Calculations on B2NP (space group P-4m2) (-1% uniaxial strain along [001]) with GGA-PBE yield a theoretical lowest direct bandgap of 0.485 eV.

With B3LYP, we obtain for RbO₃Cl (space group R3m) a theoretical lowest direct bandgap of 7.307 eV.